Calculated properties

r2SCAN run on Ba(BF4)(PF6) (space group P-62m) finished: mean atoms-in-molecules (AIM) basin volume for Ba = 24.1 Å³, mean atoms-in-molecules (AIM) basin volume for B = 1.0 Å³, mean atoms-in-molecules (AIM) basin volume for P = 2.1 Å³, mean atoms-in-molecules (AIM) basin volume for F = 15.6 Å³